First-principles data

formula; space group; case; method; remark; result
monoclinic ZrO2; P21/c; La on Zr's site next to Ta on Zr's site, charge +1, spin 1/2, about C1 symmetry, nucleus: La with 7 O at 2.24 to 2.46 Å, part of the defect, 4.42 Å from the atom with the most spin; r2SCAN on HSE06 geometries; "hardly checked against measurements for such a metal; a lower, rearranged state exists; the isotropic part lacks core polarization"; "isotropic hyperfine constant a_iso of ¹³⁹La 95.1 MHz; anisotropic ¹³⁹La hyperfine coupling constant b (A∥ = a + 2b) 31.8 MHz"
tetragonal TaAl3; I4/mmm; D0₂₂ structure, equibiaxial tension in (001), normal direction relaxed; r2SCAN; -; "perpendicular strain ε_⊥ at an in-plane biaxial strain of 0.8% -0.3 %; perpendicular strain ε_⊥ at an in-plane biaxial strain of 2% -0.8 %; perpendicular strain ε_⊥ at an in-plane biaxial strain of 4% -1.7 %; perpendicular strain ε_⊥ at an in-plane biaxial strain of 6% -2.6 %; perpendicular strain ε_⊥ at an in-plane biaxial strain of 8% -3.5 %; perpendicular strain ε_⊥ at an in-plane biaxial strain of 10% -4.6 %"